DFT results

PBEsol gives a (10-10) film of Ba2TiMnSe6 (about 12 Å thick, with S for the outermost Se) a workfunction of 4.04 eV.

HSE03 gives tetragonal Ag₃CuLa₄ (110) (P4/mmm) (7.8 Å film) a workfunction of 2.94 eV.